Simulation summary

With r²SCAN+rVV10, we obtain for the etch step (*CH2)2(*O)SiF + HF(g) + NH3(g) → (*CH2)(*O)SiF2 + *CH3 + NH3(g) (HF breaking the Si-C back bond, with NH3 as the proton's relay; CH2 in place of two of the site's O neighbours) on hydroxylated α-cristobalite SiO$_2$(101) with 4.9 single silanols per nm² (A = 1.63 nm² per surface cell) (remark: this method missed its lab check on barriers; a higher saddle may lie on the way; the saddle covers only a later part of the step; the saddle covers only part of the step) a reverse activation barrier relative to the adsorbed products of 1.55 eV.